Calculated properties

According to DFT (r2SCAN), interstitial O in Zr5Ge4 (Pnma) has an O–host binding energy for a single guest atom of 3.29 eV, a lattice volume expansion due to a single oxygen interstitial of 6.5 Å3 and a M_tot(host cell + one O atom) − M_tot(host cell) of 0.00 μB.

At the DFT (r2SCAN) level, interstitial O in monoclinic La₈Ni₃CoO₁₆ (C2/m, no. 12) shows an O–host binding energy for a single guest atom of 1.27 eV, a lattice volume expansion due to a single oxygen interstitial of -3.2 Å3, a M_tot(host cell + one O atom) − M_tot(host cell) of 0.08 μB and an absolute value of the volume change upon addition of a single oxygen atom of 3.2 Å3.